Computed values

Q: What does r2SCAN give for LaScNi2Sn2 (P-3m1)?
A: The ε2 at 3 eV excluding the intraband (Drude) term is 11 and the ε2 at 5 eV excluding the intraband (Drude) term is 8.9.